First-principles data

Formula, Space group, System, Theory, Surface formation energy [J m-2]
ZnSnSb2, I-42d, "(110) surface, 9.0 Å film", PET-OMat-S+D3(BJ) (machine-learned potential), 0.62